PET-OMat-S (machine-learned potential) gives Cs2SnGeBr4Cl2 (space group Pmmm, No. 47) (remark: doubtful: the cell and its end members may not have kept one structure) an energy of mixing ΔE_mix (reference states: Cs2SnGeBr6 and Cs2SnGeCl6, both in space group P4/mmm) of 8.136 meV/atom.